Crystal; Space group; Method; Result
SeAtBr; P1; r2SCAN+rVV10; "average Bader volume of Se 28.9 Å^3; average Bader volume of At 46.2 Å^3; average Bader volume of Br 39.5 Å^3"
Hg2TcBr8; C2/m; r2SCAN+rVV10; "average Bader volume of Hg 21.4 Å^3; average Bader volume of Tc 13.8 Å^3; average Bader volume of Br 34.4 Å^3"
Li2Mn3CrO8; C2/m; r2SCAN+U; "average Bader volume of Li 3.1 Å^3; average Bader volume of Mn 7.1 Å^3; average Bader volume of Cr 7.7 Å^3; average Bader volume of O 13.0 Å^3"
double perovskite Ba2CaTeO6; -; DFT-r2SCAN; "average Bader volume of Ba 23.0 Å^3; average Bader volume of Ca 10.8 Å^3; average Bader volume of Te 8.2 Å^3; average Bader volume of O 13.9 Å^3"
C16H12CoN2O4; Cc; r2SCAN+rVV10; "average Bader volume of N 12.8 Å^3; average Bader volume of H 6.2 Å^3; average Bader volume of Co 10.7 Å^3; average Bader volume of C 10.3 Å^3; average Bader volume of O 16.8 Å^3"
Ra2PuSnO6; Fm-3m; r2SCAN+U; "average Bader volume of Ra 25.8 Å^3; average Bader volume of Pu 15.4 Å^3; average Bader volume of Sn 9.9 Å^3; average Bader volume of O 13.9 Å^3"
Tl2TeI8; C2/m; r2SCAN+rVV10; "average Bader volume of Tl 29.6 Å^3; average Bader volume of Te 23.3 Å^3; average Bader volume of I 48.2 Å^3"
Y2OsB6; Pbam; DFT-r2SCAN; "average Bader volume of Y 12.4 Å^3; average Bader volume of Os 16.4 Å^3; average Bader volume of B 9.2 Å^3"
LiHF2; R-3m; DFT-r2SCAN; "average Bader volume of Li 2.9 Å^3; average Bader volume of H 0.9 Å^3; average Bader volume of F 14.7 Å^3"
C4H4Li2O6; P2_1/c; r2SCAN+rVV10; "average Bader volume of Li 3.1 Å^3; average Bader volume of H 3.7 Å^3; average Bader volume of C 5.3 Å^3; average Bader volume of O 15.9 Å^3"
RbHgPuS3; Cmcm; r2SCAN+rVV10; "average Bader volume of Rb 27.9 Å^3; average Bader volume of Hg 22.7 Å^3; average Bader volume of Pu 20.3 Å^3; average Bader volume of S 31.1 Å^3"
AuIn2; C2/m; DFT-r2SCAN; "average Bader volume of Au 24.7 Å^3; average Bader volume of In 22.2 Å^3"
Sc5Pt2Ga5; C2/m; DFT-r2SCAN; "average Bader volume of Sc 11.9 Å^3; average Bader volume of Pt 26.1 Å^3; average Bader volume of Ga 21.8 Å^3"
Ga(SO4)F; C2/c; DFT-r2SCAN; "average Bader volume of Ga 6.5 Å^3; average Bader volume of S 3.3 Å^3; average Bader volume of O 13.9 Å^3; average Bader volume of F 13.2 Å^3"
Fr2UTe4; I4/mmm; r2SCAN+rVV10; "average Bader volume of Fr 46.8 Å^3; average Bader volume of U 21.0 Å^3; average Bader volume of Te 51.3 Å^3"
CuAl; P21/m; DFT-r2SCAN; "average Bader volume of Cu 18.3 Å^3; average Bader volume of Al 8.8 Å^3"
La2ReOs2B5; C2; DFT-r2SCAN; "average Bader volume of La 21.5 Å^3; average Bader volume of Re 20.3 Å^3; average Bader volume of Os 18.2 Å^3; average Bader volume of B 9.5 Å^3"
Sc5Al2Sb; I4/mcm; DFT-r2SCAN; "average Bader volume of Sc 14.5 Å^3; average Bader volume of Al 31.5 Å^3; average Bader volume of Sb 39.0 Å^3"
C6H6Au2N4Sn; C2/c; r2SCAN+rVV10; "average Bader volume of Au 27.5 Å^3; average Bader volume of Sn 13.2 Å^3; average Bader volume of C 12.0 Å^3; average Bader volume of N 20.7 Å^3; average Bader volume of H 6.8 Å^3"
PdSnSe4; P2/m; r2SCAN+rVV10; "average Bader volume of Pd 15.8 Å^3; average Bader volume of Sn 16.8 Å^3; average Bader volume of Se 26.5 Å^3"
LiTl(CO3)2; R-3; DFT-r2SCAN; "average Bader volume of Li 3.1 Å^3; average Bader volume of Tl 15.3 Å^3; average Bader volume of C 3.0 Å^3; average Bader volume of O 13.2 Å^3"
Ca2As2Te; I4/mmm; r2SCAN+rVV10; "average Bader volume of Ca 14.2 Å^3; average Bader volume of As 26.9 Å^3; average Bader volume of Te 44.3 Å^3"
anti-ThCr2Si2-type Dy2BiO2; -; DFT-r2SCAN; "average Bader volume of Dy 15.5 Å^3; average Bader volume of Bi 43.6 Å^3; average Bader volume of O 12.8 Å^3"
Hf6N; P-31m; DFT-r2SCAN; "average Bader volume of Hf 21.0 Å^3; average Bader volume of N 11.6 Å^3"